SevenNet-l3i5+D3(BJ) (machine-learned potential) gives a (001)-oriented rutile titanium(IV) oxide surface [P42/mnm] (7.4 Å film) a surface energy of 1.9 J/m^2. Experiment gives TiO2 (rutile, P42/mnm) a mean surface energy of 2.2 J/m² (anhydrous surface).
rigid-ion Morse (force field) gives the (010) surface of MgZn2O3 [Imm2] (19.4 Å film) a surface energy of 1.3 J/m^2.
SevenNet-0 (machine-learned potential) gives a (100)-oriented Al4CuRu surface [I422] (12.0 Å film) a surface energy of 1.3 J/m^2.
r2SCAN+rVV10 predicts that a (100)-oriented CoGeIrSi surface [P21] (13.8 Å film) (remark: doubtful: it includes the strain energy of another functional's geometry) has a surface energy of 2.0 J/m^2.